[r²SCAN+D3(BJ)] HfSe₃ [No. 11], atomically thin sheet, 2 layers: cleavage energy Ecl = 0.39 J/m2
[rVV10] In₃Ga₃STe₅ [No. 8], atomically thin sheet, 1 layer: cleavage energy Ecl = 0.34 J/m2
[r²SCAN+D3(BJ)] NbS₂ [No. 187], atomically thin sheet, 2 layers: cleavage energy Ecl = 0.44 J/m2
[r²SCAN+rVV10] Co2NiTe6 [P-31m], sheet, 2 layers: cleavage energy Ecl = 0.62 J/m2
[rVV10] PbSnSSe [No. 6], atomically thin sheet, 2 layers: cleavage energy Ecl = 0.64 J/m2
[DFT-LDA] ZrSnS2Se2 [C2/m], sheet, 2 layers: cleavage energy Ecl = 0.25 J/m2
[r²SCAN+D3(BJ)] AgHS [Aem2], sheet, 4 layers: cleavage energy Ecl = 0.36 J/m2
[DFT-LDA] LaTlI [No. 164], atomically thin sheet, 1 layer: cleavage energy Ecl = 0.12 J/m2
[r²SCAN+D4] ordered GaSe₀.₇₅S₀.₂₅ [No. 26], atomically thin sheet, 2 layers: cleavage energy Ecl = 0.24 J/m2
[rVV10] In₃Ga₃SeTe₅ [No. 8], atomically thin sheet, 2 layers: cleavage energy Ecl = 0.37 J/m2
[rVV10] InSbSe [Pm], sheet, 4 layers: cleavage energy Ecl = 0.41 J/m2
[rVV10] ZnAs2F12 [P-1], sheet, 1 layer: cleavage energy Ecl = 0.23 J/m2